Calculated properties

* cubic Ca2TiBiO6 (space group Fm-3m): DFT (LDA) formation energy per atom -2.60 eV atom⁻¹
* trigonal GaAl2 (space group P-3m1): DFT-PBEsol formation energy per atom 0.01 eV atom⁻¹